Calculated properties

Al₃In₃WO₁₂ in R3, rhombohedral was studied in DFT-PBE, where its enthalpy of formation equals -2.2 eV atom⁻¹.
Within DFT-PBE, Pd₃Pt₃Si₂Ge in Pm, monoclinic (remark: doubtful: it includes the strain energy of another functional's geometry) is found to have an enthalpy of formation of -0.6 eV atom⁻¹.